Simulation summary

trigonal Cr₂GeTe₆ [P3̄1m, #162] by r²SCAN+rVV10 -> states at Fermi level with spin-orbit coupling 0.40 per eV per atom
Sm2O2Se [P-3m1] by r²SCAN -> mean Bader basin volume (Sm) 16.4 Å³, mean Bader basin volume (O) 14.8 Å³, mean Bader basin volume (Se) 30.8 Å³